* amorphous indium gallium oxide with an atomic In:Ga ratio of 1:5, O atom (bonded to 4 Ga; 3.82 Å from the defect) at interstitial H (charge +1; as a hydroxyl; nearest metals Ga at 2.3 Å, Ga at 2.5 Å, In at 2.5 Å, Ga at 2.6 Å and Ga at 3.0 Å): HSE06 on r2SCAN geometries (remark: such values missed their lab check; a learned potential made the glass) ¹⁷O C_Q -2.92 MHz